Q: What does HSE06 give for TaMoO4 [I41md] (remark: doubtful: it includes the strain energy of another functional's geometry)?
A: The heat of formation is -2.33 eV atom⁻¹.